Calculated properties

Cs2AuPbF6 [Fm-3m] by HSE -> formation energy from the elements -2.04 eV/atom
hexagonal Ti2PtPdIn2 [No. 187] by BEEF-vdW -> formation energy from the elements -0.44 eV/atom
triclinic Pd2Au8InSn [No. 2] by optB88-vdW (remark: doubtful: it includes the strain energy of another functional's geometry) -> formation energy from the elements -0.09 eV/atom
orthorhombic Cd2Mg2STe2Se [No. 38] by GGA-PBEsol -> formation energy from the elements -0.75 eV/atom
hexagonal YRh3Ga2 [No. 191] by r2SCAN+SOC -> formation energy from the elements -0.83 eV/atom
monoclinic CdMg2Te3 [No. 9] by r²SCAN -> formation energy from the elements -0.89 eV/atom
tetragonal Sc2Ga2AlAs5 [No. 119] by HSE -> formation energy from the elements -0.68 eV/atom
Li3LuAs2 [P-3m1] by PET-MAD-S 1.6 (machine-learned potential) -> formation energy from the elements -1.12 eV/atom